With SevenNet-0 (machine-learned potential), we obtain for PbTl2Se2O8 (space group R-3m) a bulk modulus of 11 GPa.
With r²SCAN, we obtain for Al1 Cr1 La2 O6 (space group No. 123) (cell parameters taken from Ac₂CrAlO₆) a bulk modulus of 164 GPa.
With HSE, we obtain for Cu1 I6 Na1 (space group No. 2) a bulk modulus of 5 GPa.
Calculations on Mn2 Ni4 Pd1 Pt1 (space group No. 25) with MACE-MPA-0 (machine-learned potential) yield a bulk modulus of 184 GPa.
With PET-OMat-S (machine-learned potential), we obtain for In1 P1 S2 Se2 (space group No. 1) a bulk modulus of 13 GPa.
Calculations on Al4 Mo1 Pt2 (space group No. 166) (cell parameters taken from CrPt₂Al₄) with MACE-MPA-0 (machine-learned potential) yield a bulk modulus of 188 GPa.
With PET-OMAD-S+D3(BJ) (machine-learned potential), we obtain for In4 S1 Se1 Te2 (space group No. 160) a bulk modulus of 33 GPa.
Calculations on Fe2 Mn1 (space group No. 63) with MACE-MPA-0 (machine-learned potential) yield a bulk modulus of 212 GPa.
With HSE, we obtain for Ba2BiI (space group R-3m) a bulk modulus of 19 GPa.
With SevenNet-0 (machine-learned potential), we obtain for C1 Mg1 Mn2 (space group No. 160) a bulk modulus of 175 GPa.
Calculations on BaCo2Ga5 (space group Immm) with SevenNet-l3i5 (machine-learned potential) yield a bulk modulus of 56 GPa.
Calculations on BaSrCl4 (space group P4/mmm) with DFT-LDA yield a bulk modulus of 48 GPa.
With MACE-MPA-0 (machine-learned potential), we obtain for B7P4Sb3 (space group R3m) a bulk modulus of 136 GPa.
Calculations on B2 RhFe (space group No. 221) (cell parameters taken from RhGa) with r²SCAN yield a bulk modulus of 200 GPa.
With PET-OMAD-S+D3(BJ) (machine-learned potential), we obtain for S4 Se1 Ti1 (space group No. 10) (remark: doubtful: it relaxed to a cell whose proportions differ from the given one's by over 8%) a bulk modulus of 52 GPa.
Calculations on Ga3 La1 Pt1 (space group No. 107) with PET-OMat-S (machine-learned potential) yield a bulk modulus of 85 GPa.
With MACE-MPA-0 (machine-learned potential), we obtain for O3 Sc1 V1 (space group No. 194) a bulk modulus of 156 GPa.
Calculations on La1 Lu1 Se3 (space group No. 62) with MACE-MPA-0+D3(BJ) (machine-learned potential) yield a bulk modulus of 61 GPa.
With SevenNet-l3i5 (machine-learned potential), we obtain for Fe5PtNi6 (space group Immm) a bulk modulus of 190 GPa.
Calculations on In1 Pd9 Sn2 (space group No. 123) with PET-OMat-S (machine-learned potential) yield a bulk modulus of 143 GPa.
With GGA-PBEsol, we obtain for Ag3 Te4 V1 (space group No. 215) a bulk modulus of 22 GPa.
Calculations on Al5 Co2 Cu2 Rh1 (space group No. 12) with MACE-MPA-0 (machine-learned potential) yield a bulk modulus of 135 GPa.
With SevenNet-l3i5 (machine-learned potential), we obtain for SmIr3B (space group Pm-3m) a bulk modulus of 200 GPa.
Calculations on NaSe (disodium diselenide) (space group No. 64) with GGA-PBEsol yield a bulk modulus of 22 GPa.